Computed values

Crystal	Symmetry	Case	Functional	Result
Nb8Ni3Au	C2/m	-	r2SCAN	N(E) within ~0.4 eV of E$_{F}$ 0.760 states/eV per atom; G$_{H}$ 70.45 GPa; isotropic Young's modulus in the Voigt–Reuss–Hill (VRH) scheme 188.1 GPa; Poisson's ratio (Voigt–Reuss–Hill average) 0.335; v$_{L}$ (polycrystal) 5.412 km/s; polycrystalline transverse sound velocity 2.698 km/s
Hf2Re3Fe	R-3m	-	SevenNet-l3i5 (machine-learned potential)	bulk modulus 223 GPa
tetragonal CuMgRbTe$_{2}$	I$\bar{4}$m2	-	PBEsol	bulk modulus 25 GPa
monoclinic Sn$_{2}$CuSb$_{3}$	Cm	-	MACE-MPA-0 (machine-learned potential)	V/N 32 Å3/atom
C5H8N4O4	Cc	at 4 GPa	r2SCAN+D4	calculated energy band gap 3.5 eV
Zr3NiGe2Si2	Pmm2	-	r2SCAN	density 6.442 g/cm³; mean nearest-neighbor separation 2.560 Å; lattice constant a 3.810 Å; lattice constant b 7.065 Å; c 5.111 Å; Zr-site bond distance averaged over the first neighbor shell 2.975 Å
hexagonal Co$_{2}$SrBaO$_{6}$	P$\bar{6}$m2	-	r2SCAN	ΔH$_{f}$ -2.1 eV per atom
rhombohedral AlIn$_{4}$P$_{4}$As	R3m	-	r2SCAN+rVV10	effective mass of electrons 0.09 m_0
Li4RhO4	I4/m	-	HSE06	net magnetic moment μ 0.3 μ_B/atom
trigonal ZrCaSeO$_{6}$	P312	-1.6% biaxial strain in the (11-20) plane	PBEsol	V/N 13 Å3/atom
tetragonal TaNbGe	I4/mmm	-	MACE-MPA-0 (machine-learned potential)	ΔH$_{f}$ -0.3 eV per atom
monoclinic SnZnSc$_{2}$N$_{4}$	Pm	-	LDA	effective mass of electrons 0.20 m_0
cubic Mg$_{6}$GeO$_{8}$	Fm$\bar{3}$m	-0.8% biaxial strain in the (001) plane	PBEsol	effective mass of electrons 0.36 m_0
HfMnRhGe	F-43m	-	r2SCAN	bulk modulus 207 GPa
monoclinic Fe$_{2}$YLaCSi$_{2}$	Cm	+1.2% uniaxial strain along [010]	WC	N(E) within ~0.2 eV of E$_{F}$ 0.465 states/eV per atom
hexagonal NbMoC$_{2}$	P$\bar{6}$m2	at 5 GPa	mBEEF	V/N 10 Å3/atom
orthorhombic AlZn$_{2}$NSe$_{2}$	Cmc2$_{1}$	-	PBEsol	calculated energy band gap 1.7 eV
trigonal SnIn$_{2}$MgO$_{6}$	P$\bar{3}$m1	-	SCAN0	threshold energy for strong absorption (10 per micrometer) 3.898 eV; power reflection coefficient at 589 nm 11.37 %; n at 589 nm 2.018; extinction coefficient at 589 nm 0.000; n at 193 nm 2.019; extinction coefficient at 193 nm 0.521
trigonal NbBaSb$_{2}$O$_{8}$	P$\bar{3}$m1	-	MS-B86bl	N(E) within ~0.4 eV of E$_{F}$ 0.192 states/eV per atom
orthorhombic Cu$_{6}$Ti$_{2}$HfMg$_{3}$	Cmmm	-	MACE-MPA-0 (machine-learned potential)	V/N 15 Å3/atom
trigonal MoCuF$_{6}$	P$\bar{3}$	-	CHGNet 0.3.0 (machine-learned potential)	V/N 14 Å3/atom
CdInAsTe	R3m	-	r2SCAN	ΔH$_{f}$ -0.4 eV per atom
Hf2RuGe2	P4/mbm	-	PET-OMat-S (machine-learned potential)	bulk modulus 156 GPa
orthorhombic GaU	Cmmm	started as Cmmm	HSE06	N(E) within ~0.4 eV of E$_{F}$ 0.711 states/eV per atom; electron spin polarization in an energy window around E$_{F}$ -7.10 %